Simulation summary

compound  space group  case  theory  remark  result
Si  -  S_{Si}-Te_{Si} associate, charge +1, spin 1/2, about Cs symmetry, nucleus: S with 3 Si at 2.29 to 2.31 Å, part of the defect, 2.31 Å from the atom with the most spin  DD-PBE0 on HSE06 geometries  probably depends on the cell's size; sensitive to the k-mesh; the isotropic part lacks core polarization  ³³S Fermi contact hyperfine coupling 132 MHz; ³³S anisotropic hf interaction constant b (A_parallel = a_iso + 2b) 1.65 MHz
MgO  -  B_{Mg}-Na_{Mg} associate, charge -1, spin 1/2, about Cs symmetry, nucleus: O with 5 Mg at 1.96 to 2.05 Å, 2.76 Å from the atom with the most spin  PBEsol on HSE06 geometries  -  isotropic part of the ¹⁷O hyperfine tensor -43.5 MHz; ¹⁷O anisotropic HFCC A_aniso (A∥ = A_iso + 2A_aniso) -3.39 MHz; e²qQ/h for ¹⁷O 1.22 MHz; spin density integrated over the atom's Voronoi cell 0.034 electrons
In-Ga-Zn oxide (amorphous, 5:1:3 metal atomic ratio)  -  O atom (bonded to 2 In and 2 Zn; 3.81 Å from the defect) at an O vacancy holding one H (charge +1; as H on metal; the missing O was bonded to 2 In and 2 Zn; nearest metals In at 1.9 Å, Zn at 2.0 Å, Zn at 2.4 Å, In at 2.6 Å and Ga at 3.5 Å)  r2SCAN  such values missed their lab check; a learned potential made the glass  nuclear quadrupole coupling constant C_Q of ¹⁷O -1.46 MHz; asymmetry parameter of the nuclear quadrupole interaction 0.56
In-Ga-Zn oxide (amorphous, 2:1:2 metal atomic ratio)  -  Zn atom (bonded to 4 O; to 5 O without the defect; 3.99 Å from the defect) at an O vacancy holding two H (charge 0; as two H on metals; the missing O was bonded to 2 In and 1 Zn; nearest metals Zn at 2.0 Å, In at 2.1 Å, Zn at 2.9 Å, In at 3.1 Å and Zn at 3.4 Å)  r2SCAN  such values missed their lab check; a learned potential made the glass; includes a lasting rearrangement of the glass  C_Q (e²qQ/h) of ⁶⁷Zn -25.2 MHz; asymmetry parameter of the nuclear quadrupole interaction 0.39
amorphous-state HfF4  -  ligand transfer F* + Zn(CH3)2 → CH3* + ZnF(CH3), which hands CH3 to a top Hf atom (originally bonded to 6 F), periodic surface cell, 1.39 nm² in area  ωB97M-V//r2SCAN+rVV10  not checked against measurements; one site of one small amorphous model  initial-state adsorption energy E_ads (negative values indicate binding) -0.62 eV; reaction energy ΔE = E(separated products) − E(separated reactants) 1.19 eV; energy of the adsorbed product state with respect to the separated reactants -0.67 eV; desorption energy of the product molecule 1.87 eV
a-GaZnO (Ga:Zn = 2:1)  -  O atom (bonded to 2 Ga and 1 Zn; 3.05 Å from the defect) at an O vacancy (charge +2; the missing O was bonded to 2 Ga and 1 Zn; nearest metals Ga at 2.3 Å, Ga at 2.5 Å, Ga at 2.6 Å, Zn at 3.1 Å and Ga at 3.4 Å)  r2SCAN  such values missed their lab check; a learned potential made the glass  nuclear quadrupole coupling constant C_Q of ¹⁷O 6.37 MHz; asymmetry parameter of the nuclear quadrupole interaction 0.13
the aqueous cleavage of the Hf-N bond of Hf(OH)3-NH2 (a cluster model of the oxidised surface of a nitride of Hf) by HF with H3O⁺  -  3 further explicit waters, etchant at 1 mol/L, its parts already together, a path on which the metal first binds the new group  ωB97M-V/SMD//B3LYP-D4  this method missed its lab check; includes the metal's uptake of water; the metal may hold too few waters  electronic energy of the reactant complex relative to the isolated reactants -249.0 kJ mol⁻¹; electronic energy of transition state 1 (hafnium–fluorine bond formation) referenced to the infinitely separated reactants -219.6 kJ mol⁻¹; electronic energy of the intermediate (bond intact, new non-water ligand on the metal) relative to separated reactants -291.3 kJ mol⁻¹; ΔE_elec of the Hf–N bond-breaking transition state TS2 vs. separated reactants -252.4 kJ mol⁻¹; ΔEel(separated reactants → product complex) -295.4 kJ mol⁻¹
a-Si3N4 (4.3 F nm⁻², 4.3 NH nm⁻²)  -  etch step (*N)2(*NH)SiF + HF(g) + NH3(g) → (*N)2SiF2···*NH2 + NH3(g) (HF adding across the Si-N back bond (to *NH), with NH3 as the proton's relay), at the reacting Si, whose initial neighbours F, N, N and N sit at 1.59, 1.69, 1.80 and 1.84 Å, lateral cell area 1.16 nm²  transition-state theory on RPBE//r2SCAN+rVV10  r2SCAN+rVV10 missed its lab check on barriers; its edge-sharing tetrahedra may be unusually reactive; one patch of a glass that a learned potential made; one site of one small amorphous model; other bonds change too; the surface is metastable, as it has a lower form  log10 k (k in s⁻¹, reaction from the adsorbed state, 25 °C) 1.4; log10 k (k in s⁻¹, reaction from the adsorbed state, 250 °C) 6.2; log10 k (k in s⁻¹, reaction from the adsorbed state, 600 °C) 8.7
the aqueous cleavage of the Si-O bond of Si(OSiH3)3-OSiH3 (a cluster model of SiO2) by two HF  -  3 further explicit waters, etchant at 1 mol/L, its parts already together, associative path  PBE0-D3(BJ)/SMD//B3LYP-D4  this method missed its lab check  free energy of the pre-reaction complex with respect to the isolated reactants at 25 °C 33.5 kJ mol⁻¹; G(TS1) − G(separated reactants) for Si–F bond formation with H transfer at 25 °C 75.5 kJ mol⁻¹; Gibbs free energy at 25 °C of adduct intermediate Int1 referenced to the infinitely separated reactants 67.2 kJ mol⁻¹; ΔG(IM2) relative to isolated reactants (adduct, T = 25 °C) 60.5 kJ mol⁻¹; relative free energy ΔG of the adduct INT3 at 25 °C with the separated reactants as reference 62.2 kJ mol⁻¹; free energy of the third transition state (Si-O bond breaking) with respect to the isolated reactants at 25 °C 64.2 kJ mol⁻¹
layered hexagonal (held flat) AlN with Mg on 25% of the cation sites and Hf on 25% of the cation sites, with the dopants confined to every second basal plane  -  stress-free, Al24Mg12Hf12N48 cell  r2SCAN+rVV10  -  average Bader charge per Mg atom 1.71 e; average Bader charge per Al atom 2.49 e; average Bader charge per Hf atom 2.37 e; average Bader charge per N atom -2.26 e
amorphous In-Zn oxide (In:Zn = 2:1)  -  O atom (bonded to 3 In and 1 Zn at 1.90 to 2.40 Å), defect-free, quenched sample 7  r2SCAN  such values missed their lab check; a learned potential made the glass  nuclear quadrupole coupling constant C_Q of ¹⁷O 0.81 MHz; asymmetry parameter of the nuclear quadrupole interaction 0.54
ordered Hf0.5Zr0.5O2  Pc  Ta_{Hf}, polar orthorhombic phase, Hf and Zr in alternate (001) planes, charge -2, spin 1/2, about C1 symmetry, nucleus: O with 2 Hf at 2.13 to 2.26 Å and 2 Zr at 2.15 to 2.25 Å, 3.7 Å from the atom with the most spin  r2SCAN on HSE06 geometries  this charge is never the stable one; in a test radical the isotropic part was over 25% off the all-electron value  isotropic part of the ¹⁷O hyperfine tensor -8.27 MHz; ¹⁷O anisotropic HFCC A_aniso (A∥ = A_iso + 2A_aniso) -1.69 MHz
migration of the P atom deeper into TaSi2 at its Si-terminated (10-12) surface  -  1.0 × 10¹⁴ P atoms/cm², from the preferred adsorption site to the preferred site up to 2.15 Å below the surface  rev-vdW-DF2  not checked against measurements; rough, as the saddle is mainly a motion of other atoms  barrier zero-point correction ΔZPE 0 eV; kinetic prefactor (300 °C) 3.6e+12 s⁻¹
hexagonal Re  P6_3/mmc  under uniaxial tension along [2-1-10], all other stress components relaxed  r2SCAN  in r2SCAN the structure is unstable, or nearly so, even before it's strained; the structure may change to another form before the highest stress  stored elastic energy at 15.6% elongation 211.3 meV/atom; stored elastic energy at 16.2% elongation 221.7 meV/atom; stored elastic energy at 17.5% elongation 241.2 meV/atom
H2O2-mediated oxidation of the Si-Si bond of SiH3-SiH3 (cluster model for Si) in water  -  with 4 extra water molecules treated explicitly, 1 mol L⁻¹ etchant, oxidation via a multistep mechanism  ωB97M-V/SMD//B3LYP-D4  this method missed its lab check; the change with temperature is unreliable  effective activation Gibbs energy at 80 °C (maximum rise above the lowest preceding minimum, reactants included) 136.0 kJ mol⁻¹; decadic logarithm of the Eyring–Polanyi rate per bond in s⁻¹ at 80 °C with etchant at 1 mol dm⁻³ -7.3
hydroxylated monoclinic HfO2(-111), with 2.3 terminal OH and 2.3 bridging OH per nm²  -  reaction O-H* + O-Sn(NMe2)3* → (O)2Sn(NMe2)2* + HNMe2 (later ligand exchange; following O-H* + Sn(NMe2)4 → O-Sn(NMe2)3* + HNMe2; the grafted Sn is bonded to two O of the surface), 1.31 nm² cell  r2SCAN+rVV10  -  net Bader charge of the reacting O atom at the saddle point -1.32 e; net Bader charge of the reacting H atom at the saddle point 0.57 e; net Bader charge of the reacting Sn atom at the saddle point 2.11 e; net Bader charge of the reacting N atom at the saddle point -1.14 e
amorphous In-Ga oxide (In:Ga = 1:2)  -  O atom (bonded to 3 In and 1 Ga; 3.68 Å from the defect) at an O vacancy (charge 0; the missing O was bonded to 3 In and 1 Ga; nearest metals In at 1.7 Å, Ga at 2.1 Å, In at 2.3 Å, In at 2.4 Å and Ga at 3.0 Å)  r2SCAN  not checked against measurements; a learned potential made the glass; with the core hole its sign may differ  initial-state O 1s core-level binding energy shift relative to the O average in the defect-free film -0.07 eV; defect-induced initial-state shift in the O 1s binding energy of the same atom 0.17 eV
a-InZnO (In:Zn = 1:3)  -  O atom (bonded to 1 In and 3 Zn; 3.08 Å from the defect) at interstitial H (charge +1; as a hydroxyl; nearest metals Zn at 2.3 Å, In at 2.5 Å, In at 2.5 Å, In at 2.7 Å and In at 2.8 Å)  LAK on r2SCAN geometries  such values missed their lab check; a learned potential made the glass; the sign means little, as η is near 1  nuclear quadrupole coupling constant C_Q of ¹⁷O 1.45 MHz
α-cristobalite SiO2(101) with 4.9 single silanols per nm²  -  band of the symmetric Hf-N stretch of N bonded to two C and Hf (mixed with the rock of CH3 bonded to N; symmetric N-C stretch of CH3 bonded to N; one mode per cell) at the reacting site after the step La-O-H* + Hf(NMe2)4 → La-O-Hf(NMe2)3* + HNMe2 (earlier: LaCp3 binds at O-H and loses Cp as CpH, then H2O replaces the grafted group's Cp with OH, releasing CpH (twice)), 1.6 nm² cell  PBEsol  not checked against measurements; another conformer than in r2SCAN+rVV10; other bonds also changed, which the equation doesn't show; the product may have lower forms  IR band intensity per simulation cell (electric field along the surface normal) 4.1 km/mol
clean (2×2)-reconstructed GaAs(111)B surface  -  reaction Si2H6(g) → SiH3* + SiH3* (dissociative adsorption) at two atoms of one trimer (bare As and bare As), slab model with a 1.66 nm² lateral cell  ωB97M-V//r2SCAN+rVV10  r2SCAN+rVV10 missed its lab check on barriers  energy barrier measured from the adsorbed state 2.36 eV; saddle-point energy relative to the separated reactants 1.86 eV; ΔE‡_rev 2.44 eV; overall energy barrier (largest rise from any state to a later one) 2.36 eV
monoclinic ZrO2  P2_1/c  W_{Zr}, charge -1, spin 3/2, about C1 symmetry, nucleus: O with 3 Zr at 2.09 to 2.16 Å, 2.76 Å from the atom with the most spin  DD-PBE0 on HSE06 geometries  -  isotropic part of the ¹⁷O hyperfine tensor -13.5 MHz; ¹⁷O anisotropic HFCC A_aniso (A∥ = A_iso + 2A_aniso) -1.60 MHz; e²qQ/h for ¹⁷O 1.53 MHz; spin density integrated over the atom's Voronoi cell 0.056 electrons
polar orthorhombic (Pca21) ZrO2 with Ti on 12.5% of the cation sites  -  (001) film at +2% biaxial strain, one quasi-random Zr28Ti4O64 cell, uniform polarization reversal with oxygen crossing the cation planes, through Pbcm  HSE06 on r2SCAN+rVV10 geometries  not checked against measurements  polarization switching barrier 192.1 meV per formula unit
Si-Si bond oxidation by CH3CO3H with HF in aqueous solution, Si(SiH3)3-SiH3 cluster model of silicon  -  3 additional explicit water molecules, 1 M preassociated etchant, stepwise oxidation  LC-ωPBE-D3(BJ)/SMD//B3LYP-D4  this method missed its lab check  free energy of the pre-reaction complex with respect to the isolated reactants at 25 °C 20.0 kJ mol⁻¹; G(TS1) − G(separated reactants) for Si–O bond formation with H transfer at 25 °C 115.0 kJ mol⁻¹; Gibbs free energy of the intermediate (bond intact) relative to the separated reactants at 25 °C 100.7 kJ mol⁻¹; Gibbs free energy of TS2 (Si–O formation, Si–Si and O–O cleavage, H transfer) relative to the separated reactants at 25 °C 127.0 kJ mol⁻¹; Gibbs energy ΔG of the post-reactive complex relative to the reactants at infinite separation (25 °C) -442.6 kJ mol⁻¹
amorphous Ga-Zn oxide (Ga:Zn = 1:5)  -  Zn atom (bonded to 5 O; 3.25 Å from the defect) at interstitial H (charge -1; as H on metal; nearest metals Zn at 1.7 Å, Zn at 1.8 Å, Zn at 2.9 Å, Zn at 3.0 Å and Ga at 3.1 Å)  HSE06 on r2SCAN geometries  such values missed their lab check; a learned potential made the glass; usually not the lowest form at this charge  C_Q (e²qQ/h) of ⁶⁷Zn 20.8 MHz